Calculated properties

CaTi$_2$Ga$_4$ [I4/mmm, no. 139] by DFT-r2SCAN => E$_f$ -0.5 eV per atom
RbAu$_2$Br$_6$Cl [Cc, no. 9] by r²SCAN+rVV10 => D$_{calc}$ 5.32 g/cm3, decomposition energy (negative if stable) 36 meV per atom, cohesive energy E$_c$ 2.46 eV per atom
BaAgGe [R32, no. 155] by DFT-r2SCAN => bulk modulus B 44 GPa
AgBi2O2Cl3 [I4/mmm] by r²SCAN+rVV10 => average volume per atom 20 Å³/atom
KCu$_3$NiO$_6$ [R-3m, no. 166] by DFT-r2SCAN => E$_f$ -0.9 eV per atom
FeV$_3$O$_9$ [Pnma, no. 62] by r²SCAN+U => theoretical energy band gap 2.6 eV
MgZnTaN$_3$ [C2/m, no. 12] by DFT-HSE06 => theoretical direct gap E$_g$^dir 2.34 eV, D$_{calc}$ 8.31 g/cm3, decomposition energy (negative if stable) 82 meV per atom
LiFeTe$_2$ [I-42d, no. 122] by r²SCAN+rVV10 => net magnetic moment μ 0.0 μB per atom